{"formula": "reaction Ru(C2H5)Cp(CO)2* → RuCp(CO)2* + C2H5* on Ru(0001) precovered with 5.0 C2H5 per nm²", "case": "slab cell with a surface area of 1.59 nm²", "xc": "harmonic transition-state theory on rev-vdW-DF2", "remark": "this method missed its lab check on clean surfaces' barriers; the layer rearranges into a higher form than its reference, and a lower one may exist; the search may have missed a lower arrangement of the layer; may be too fast, as any rise to the separated fragments isn't counted", "lg(k_fwd/s⁻¹) at 200 °C": 6.2, "lg(k_fwd/s⁻¹) at 300 °C": 7.6, "lg(k_fwd/s⁻¹) at 400 °C": 8.6}
{"formula": "magnesium aluminate spinel", "sg": "No. 227", "case": "tungsten dopant on an aluminum site (W_Al)", "xc": "r2SCAN with HSE06 band edges", "remark": "spin-orbit coupling matters here, and is left out; less sure for a partly filled d or f shell; an unsure finite-size correction; the host's gap may be too narrow", "triple donor level (+3/+2) above Ev [eV]": 1.96, "triple donor level (+3/+2) below Ec [eV]": 5.23}
{"formula": "OH-terminated α-cristobalite SiO2(101) bearing 4.9 single Si–OH groups per square nanometer", "case": "surface O atom (bonded to H and Si, and to W of the adsorbate; 0.1 Å above the adsorbate-free surface's top heavy atom) beside the adsorbed product of the step W(CO)6 → W(CO)5* + CO, surface coverage 0.61 nm⁻²", "xc": "HSE06 ΔSCF on r2SCAN+rVV10 geometries", "remark": "its lab check passed, but had no case like this; the product may have lower forms", "EB(O 1s) (adsorbate-free surface E_vac = 0, calibrated to one experimental line) [eV]": 539.27, "O 1s CLS relative to the substrate component [eV]": 1.32}
{"formula": "corundum (alumina)", "case": "complex formed by a germanium dopant on an aluminum site and a nitrogen dopant on an oxygen site (Ge_Al–N_O), lowest-energy configuration for each charge state", "xc": "r2SCAN meta-GGA", "remark": "the pair may not be bound; not checked against measurements", "Ω_rel for q = -2 with EF at the valence-band maximum [Å^3]": 16.3, "V_rel (q = -2, EF = CBM) [Å^3]": 0.4, "dΔE_f/dε for (001) in-plane biaxial strain (positive in tension), q = -2, εF = 0 at the VBM [meV/%]": -683, "rate of change of the formation energy with uniaxial-stress tensile strain along [100], q = -2, Fermi energy at the valence band edge, lowest value over orientations [meV/%]": -259, "strain coefficient of the formation energy (tension positive) for uniaxial loading along [100] with free lateral relaxation, most positive over orientations, charge -2, Fermi level at EV [meV/%]": -224}
{"formula": "the aqueous conversion of [Ni(HO2)(H2O)5]²⁺ (octahedral, quartet, ligand bound by 1 O, protonated at O) to [Ni(HO2)(H2O)5]²⁺ (octahedral, doublet, ligand bound by 1 O, protonated at O)", "case": "ligand, in any protonation state: peroxide", "xc": "r2SCAN-D4/SMD//B3LYP-D4 with no outer waters", "remark": "not checked against measurements; a ligand is largely a radical, so the oxidation state is only formal", "change in standard Gibbs free energy at 25 °C [kJ mol⁻¹]": 11.8}
{"formula": "one K atom on free-standing monolayer 1H-MoTe2 with one Mo vacancy", "xc": "rev-vdW-DF2 on r2SCAN+rVV10 geometries", "remark": "the same calculation in r2SCAN+rVV10 missed its lab check", "E_sheet + E_free atom − E_sheet+atom at the most stable site [eV]": 2.13, "ΔETS for atom permeation, referenced to the gas-phase atom [eV]": 0.48, "energy at the most stable site relative to an adatom on the pristine sheet [eV]": -0.93, "energy relative to an adatom on the pristine sheet at the transition state for passing through [eV]": 1.68}
{"formula": "amorphous mixed oxide of indium, gallium and zinc in the atomic proportions 1:2:1", "case": "O atom (bonded to 1 In, 1 Ga and 1 Zn at 1.78 to 2.02 Å), quenched structure 6, no defects", "xc": "r2SCAN meta-GGA", "remark": "such values missed their lab check; a learned potential made the glass", "nuclear quadrupole coupling constant C_Q of ¹⁷O [MHz]": 6.10, "asymmetry ηQ of the quadrupole coupling tensor": 0.68}
{"formula": "gas-phase dissociative electron attachment e⁻ + Ti(NMe2)3(O2CH) → Ti(NMe2)3⁻ + O2CH", "xc": "r2SCAN-D4//ωB97X-D3(BJ)", "remark": "not checked against measurements; a ground state's spin is unsure", "thermochemical threshold Eth(0 K) [eV]": 4.89}
{"formula": "dimolybdenum carbide", "sg": "No. 60", "case": "Ir dissolved, Δμi ≤ 0 and vacancy E_f ≥ 0 as the only bounds on the rich limits, no limits from other compounds", "xc": "RPBE on r2SCAN geometries", "remark": "the same calculation in r2SCAN missed its lab check", "equilibrium activation energy for diffusion by the Mo vacancy mechanism, relative to its most stable site (Mo-rich limit) [eV]": 4.66, "activation energy for Mo-vacancy-mediated diffusion at equilibrium under C-rich conditions, referenced to the most stable site [eV]": 4.39}
{"formula": "monoclinic HfO2(001) after fluorination, with 7.6 F atoms/nm² in bridge sites", "case": "Si atom (bonded to N and 3 C) of intact adsorbed SiMe3(NMe2), surface coverage 0.95 nm⁻²", "xc": "r2SCAN+rVV10", "remark": "one of several forms of this termination; the surface is metastable, as it has a lower form", "bond length d(Si-N) [Å]": 1.84, "shortest Si–C bond length [Å]": 1.86, "longest Si-C bond distance [Å]": 1.88, "height above the topmost non-hydrogen atom of the adsorbate-free surface [Å]": 2.7}
{"formula": "titanium monosilicide", "sg": "No. 62", "case": "Au dissolved, Δμi ≤ 0 and vacancy E_f ≥ 0 as the only bounds on the rich limits, no limits from other compounds", "xc": "optB86b-vdW on r2SCAN geometries", "remark": "not checked against measurements", "equilibrium Ea for interstitial diffusion from the ground-state site, Ti-rich [eV]": 6.22, "equilibrium Ea for interstitial diffusion from the ground-state site, Si-rich [eV]": 4.67}
{"formula": "fluorinated wurtzite ZnO(10-10), with 11.9 F per nm²", "case": "C atom (in C5HF6O2; bonded to O and 2 C; one of 2 alike) of reacted hexafluoroacetylacetone (enol) (split into C5HF6O2 (on Zn) and H (on O)), coverage 0.75 per nm²", "xc": "r2SCAN on r2SCAN+rVV10 geometries", "remark": "the surface is metastable, as it has a lower form; other products may be lower; less sure, as electrons probably drifted into a level that the hole pulls down", "Bader atomic charge q(C) in the core-hole final state, hole charge counted [e]": -0.28, "adsorbate Bader electron gain in the core-hole state (overstates charge transfer)": 0.27}
{"formula": "zinc-blende gallium arsenide", "case": "complex formed by a boron dopant on a gallium site and a copper dopant on a gallium site (B_Ga–Cu_Ga), charge -1, Cs symmetry, local vibrational mode: the 2nd highest of 3", "xc": "r2SCAN meta-GGA", "fraction of the mode's kinetic energy localized on the defect's B atom": 0.94, "mode kinetic energy fraction on As at 2.17 Å from the defect's B": 0.03, "vibration angle of the defect's B atom from a ⟨100⟩ direction [degrees]": 17}
{"formula": "fluorine-terminated m-HfO2(-111) with a F surface density of 18.3 nm⁻²", "case": "reaction Hf* + 4 F* + 3 Ga(NMe2)3(g) → Hf vacancy + HfF(NMe2)3(g) + 3 GaF(NMe2)2(g) at a top Hf atom (originally bonded to 6 F; already out on the surface, 6.3 Å from its lattice site), rebuilt surface, 1.31 nm² simulation cell", "xc": "RPBE//r2SCAN+rVV10", "remark": "r2SCAN+rVV10 missed its lab check on which materials etch; the last uptake includes an O atom's return to its site; the surface has many rebuilt forms, and lower ones may exist; the surface is metastable, as it has a lower form", "overall ΔE per removed atom [eV]": 1.93}
{"formula": "isolated Rh adatom at the A-type step (square microfacet) of Pt(111)", "xc": "RPBE", "remark": "the same calculation in r2SCAN+rVV10 missed its lab check on metal adatoms; functionals disagree on its spin", "adsorption energy at the step foot, relative to the free atom (negative = bound) [eV]": -4.380}
{"formula": "indium gallium zinc oxide", "sg": "No. 160", "case": "tungsten dopant on an indium site (W_In), ordered supercell, q = +2, 1 unpaired e⁻, free carriers excluded as phonon scatterers, 1×10²⁰ defects/cm³, averaged over all directions", "xc": "HSE06 (partly with r2SCAN force constants) + T-matrix and Boltzmann transport", "remark": "the same calculation in r2SCAN missed its lab check on dopants that give free carriers; leaves out scattering by the defect's spin or reorientation; the change in the bonds probably reaches beyond the atoms calculated; the real, disordered material conducts heat much less well", "lattice thermal conductivity at 300 K with defect scattering from the mass difference only [W/mK]": 22.7}
{"formula": "antiparallel bilayer of CdI2-type ZnCl2 on HfS2 in AbC CbA stacking", "case": "stacking order: bottom → top, anions: uppercase, in-plane lattices: strained to match", "xc": "optB86b-vdW", "remark": "not checked against measurements", "stacking energy with respect to AbC AcB [meV per unit cell]": 59.32, "interlayer separation measured between the facing planes of atoms [Å]": 3.558, "Δφ (electrostatic potential in vacuum, above minus below) [mV]": 100.2}
{"formula": "Nb4N3", "sg": "I4/mmm", "case": "Hf migration by the vacancy mechanism, on Nb's site, paired with a vacancy of Nb", "xc": "optB86b-vdW on r2SCAN geometries", "remark": "the same calculation in r2SCAN missed its lab check", "extrinsic diffusion activation energy (fixed vacancy concentration) [eV]": 3.76}
{"formula": "(Li, Ga)-codoped w-ZnO with Li on 16.7% and Ga on 16.7% of cation sites", "case": "zero stress, single Zn32Li8Ga8O48 SQS, monodomain state", "xc": "HSE06 hybrid DFT", "remark": "the same calculation in r2SCAN+rVV10 missed its lab check", "piezoelectric strain constant d33 [pm/V]": 10.7, "piezoelectric strain constant d31 [pm/V]": -4.8, "piezoelectric strain constant d15 [pm/V]": -9.5, "effective piezoelectric coefficient d33,f of a clamped film along c [pm/V]": 6.36}
{"formula": "adsorbate-free Au(111) surface", "case": "ordered monolayer of the carboxylic acid C8H8O2 (R-COOH → RCOO* + ½ H2, R = benzyl), Γ = 3.43 molecules nm⁻², 1/cell", "xc": "r2SCAN+rVV10 on rev-vdW-DF2 geometries", "remark": "not checked against measurements; without the herringbone reconstruction", "monolayer formation energy per molecule from the uncoated substrate and the vapor (negative values favorable) [eV]": -0.36, "substrate workfunction (WF) before SAM deposition [eV]": 5.26}
{"formula": "P42/nmc-phase Hf0.25Zr0.75O2 whose cation sites are 3.12% Ba and whose O sites are 1.56% vacant, the vacancies compensating the dopant", "case": "zero stress, one Zr24Hf7BaO63 special quasirandom structure (SQS)", "xc": "r2SCAN+rVV10", "mean Bader charge on Ba atoms [e]": 1.54, "mean Bader charge on Zr atoms [e]": 2.70, "mean Bader charge on Hf atoms [e]": 2.72, "mean Bader charge on O atoms [e]": -1.35}
{"formula": "gas-phase ligand exchange between RuOF4 and TiCl4 to form RuOClF3 and TiCl3F", "xc": "ωB97M-V//ωB97X-D3(BJ)", "remark": "not checked against measurements", "ΔrH(298 K) [kJ mol⁻¹]": -64.3, "Gibbs free energy of the products relative to the reactants at 100 °C and 1 bar [kJ mol⁻¹]": -72.9, "Gibbs free energy of the products relative to the reactants at 200 °C and 1 bar [kJ mol⁻¹]": -75.4, "Gibbs free energy of the products relative to the reactants at 300 °C and 1 bar [kJ mol⁻¹]": -77.9, "Gibbs free energy of the products relative to the reactants at 400 °C and 1 bar [kJ mol⁻¹]": -80.4}
{"formula": "amorphous Zr2Al2O7", "case": "reaction Zr-O + NH3 → Zr-NH2 + H-O of one molecule with one Zr-O bond, at one 2.17 Å bond picked as typical, with the attacked Zr bonded to 8 O, and the leaving O to 1 Al and 2 Zr at angles of 97° and 112° to the bond", "xc": "r2SCAN+rVV10", "remark": "a learned potential made the glass; the attacked bond doesn't fully break", "calculated transition-state band gap at Γ [eV]": 3.70, "calculated HOMO–LUMO gap of the product cell at Γ [eV]": 4.08}
{"formula": "bare monoclinic ZrO2(-111)", "case": "N atom (in C4H12HfN2; bonded to 2 C and Hf, and to Zr of the surface; one of 2 alike) of the adsorbed product of the step Hf(NMe2)3* → Hf(NMe2)2* + NMe2* (earlier: Hf(NMe2)4 dissociates at its bond to NMe2), coverage 0.75 per nm²", "xc": "PBEsol ΔSCF on r2SCAN+rVV10 geometries", "remark": "not checked against measurements; the product may have lower forms", "N 1s BE shift from N attached to 2 C and one Hf in TDMAHf vapor [eV]": 0.40}